First-principles data

PdZn contact on diamond(001) by r²SCAN with HSE06 band edges (remark: this method failed its lab check) -> E_c − E_F at the interface 4.51 eV, E_F − E_v at the interface 0.79 eV